Within PBE+D3(BJ), an As-on-Se substitution (AsSe) (next to 3 Ti) in TiPtSe₄ (titanium platinum selenide) (No. 164) (substitution level 1/16) is found to have a DOS within ~0.4 eV of EF of 0.271 states/eV per atom.